PBEsol (partly with r²SCAN force constants) + T-matrix and Boltzmann transport gives N on Si's site in diamond cubic Si (Fd-3m) (charge +1, no free-carrier scattering, 1e20 defects/cm³) (remark: the same calculation in r2SCAN missed its lab check on dopants that give free carriers) a mean phonon-defect scattering rate from the mass change alone (1 THz) of 0.0080 ns⁻¹, a mean phonon-defect scattering rate from the mass change alone (1.5 THz) of 0.042 ns⁻¹, a mean phonon-defect scattering rate from the mass change alone (2 THz) of 0.14 ns⁻¹, a mean phonon-defect scattering rate from the mass change alone (3 THz) of 1.4 ns⁻¹, a mean phonon-defect scattering rate from the mass change alone (4 THz) of 7.8 ns⁻¹ and a mean phonon-defect scattering rate from the mass change alone (6 THz) of 22 ns⁻¹.
r²SCAN (VASP) predicts that sulfur on an arsenic site at a coherent twin boundary (CTB) on (111) in cubic GaAs (F-43m, No. 216) (a rotation twin, charge +1) (remark: not checked against measurements; uncertain by about 0.005 eV from the potential step across the fault) has a segregation energy (on the site nearest the fault plane, negative if bound, from the side of the polar fault on which the guest's energy is lower) of -0.020 eV.
HSE06 on r²SCAN geometries gives an O atom (bonded to 2 In and 1 Ga; 2.77 Å from the defect) at an O vacancy holding one H (charge +1; as H on metal; the missing O was bonded to 1 In and 2 Ga; nearest metals Ga at 1.8 Å, Ga at 1.8 Å, In at 2.2 Å, Zn at 3.4 Å and In at 3.4 Å) in low-density amorphous structure of InGaZnO4 at 5.53 grams per cubic centimetre (remark: such values missed their lab check; a learned potential made the glass; the sign means little, as η is near 1) a quadrupole coupling C_Q of ¹⁷O of 4.29 MHz.
r²SCAN-D4//ωB97X-D3(BJ) gives the gas-phase dissociative ionization e⁻ + AsHMe → AsMe + H⁺ + 2 e⁻ (remark: not checked against measurements) a thermochemical threshold energy at 0 K of 16.48 eV.